Calculated properties

Q: What does PBEsol give for polar orthorhombic (Pca21) ZrO<sub>2</sub> with Ti on 12.5% of the cation sites ((111) layer biaxially strained by +2%, one Zr<sub>28</sub>Ti<sub>4</sub>O<sub>64</sub> quasirandom cell, no configurational averaging) (remark: not checked against measurements)?
A: The mean static dielectric constant at fixed strain is 37.9, the ε<sub>⊥</sub> (static, normal to the film plane, fixed strain) is 40.3, the mean electronic dielectric constant is 5.68, the low-frequency dielectric constant along [100], the long axis, at constant strain is 25.3, the static relative permittivity ε<sub>r</sub> along the b axis at constant strain is 40.8 and the static dielectric tensor component ε<sub>33</sub> at fixed strain, with 3 along the polar axis c is 47.7.

Q: What does HSE06 give for polar orthorhombic (Pca21) ZrO2 with Ta on 6.25% of the cation sites and N on 3.12% of the anion sites (stress-free, one quasi-random Zr30Ta2O62N2 cell)?
A: The mean static dielectric constant at fixed strain is 25.6, the low-frequency dielectric constant along [100], the long axis, at constant strain is 21.2, the static relative permittivity ε<sub>r</sub> along the b axis at constant strain is 27.4 and the static dielectric tensor component ε<sub>33</sub> at fixed strain, with 3 along the polar axis c is 28.3.

Q: What does PBEsol give for SrZrO<sub>3</sub> with the perovskite structure ((110)-oriented film under -2% biaxial strain, Pnma phase, pseudocubic axes with a ≤ b, single domain, constant strain, T = 0 K) (remark: not checked against measurements)?
A: The avg. static dielectric constant κ is 31.5, the static ε<sub>r</sub> perpendicular to the film surface is 36.1, the ε<sub>a</sub>(0) is 33.2, the static permittivity ε<sub>b</sub> is 33.2 and the ε<sub>c</sub>(0) is 28.1.

Task: estimate the LDA result for perovskite CaTiO<sub>3</sub> with 1 Sc and 1 Nb both substituting for Ti per 8 formula units (most stable configuration found, fully relaxed, P1 symmetry, pseudocubic a ≤ b ≤ c, clamped single-domain values at 0 K) (remark: the same calculation in r2SCAN+rVV10 missed its lab check; the cell is polar, so this may be a frozen ferroelectric's response; r2SCAN+rVV10 overestimates undoped CaTiO3's permittivity).
Answer: avg. static dielectric constant κ 188, ε<sub>a</sub>(0) 161, static permittivity ε<sub>b</sub> 176 and ε<sub>c</sub>(0) 226

Task: estimate the PBEsol result for 12.5 cat.% Y-doped tetragonal (P42/nmc) ZrO<sub>2</sub> with charge-compensating vacancies on 3.12% of the oxygen sites and the dopants filling consecutive cation planes perpendicular to the c axis of the polar phase (Zr<sub>28</sub>Y<sub>4</sub>O<sub>62</sub> supercell, zero stress) (remark: the same calculation in r2SCAN+rVV10 missed its lab check; the tetragonal cell is distorted, and is tetragonal only on average; the cell is held, and may deform if free; the atoms moved further after the cell was relaxed, which leaves some stress).
Answer: mean static dielectric constant at fixed strain 33.5, lowest principal clamped static permittivity ε^S 31.3, median principal value of the static relative permittivity tensor, constant strain 33.6 and maximum principal static dielectric constant, strain-clamped 35.5

Q: What does LDA give for tetragonal (P42/nmc) ZrO2 (clamped to the polar phase's (011) plane at -2% biaxial strain, in its own lowest orientation) (remark: the same calculation in r2SCAN+rVV10 missed its lab check; functionals disagree widely)?
A: The mean static dielectric constant at fixed strain is 41.2, the static κ normal to the film at fixed strain, in-plane fourfold axis is 66.6, the lowest principal clamped static permittivity ε^S is 20.3, the median principal value of the static relative permittivity tensor, constant strain is 36.7 and the maximum principal static dielectric constant, strain-clamped is 66.6.

Task: estimate the HSE06 result for P21/c HfO<sub>2</sub> with 50% of the cations replaced by Zr (stress-free, Hf<sub>16</sub>Zr<sub>16</sub>O<sub>64</sub> SQS supercell, one configuration).
Answer: mean static dielectric constant at fixed strain 18.1, lowest principal clamped static permittivity ε^S 15.2, median principal value of the static relative permittivity tensor, constant strain 18.6 and maximum principal static dielectric constant, strain-clamped 20.4

Q: What does r2SCAN give for P21/c HfO<sub>2</sub> with 12.5% of the cations replaced by Si (stress-free, Hf<sub>28</sub>Si<sub>4</sub>O<sub>64</sub> SQS supercell, one configuration) (remark: the monoclinic phase is strongly distorted)?
A: The mean static dielectric constant at fixed strain is 19.9, the lowest principal clamped static permittivity ε^S is 15.3, the median principal value of the static relative permittivity tensor, constant strain is 20.2 and the maximum principal static dielectric constant, strain-clamped is 24.1.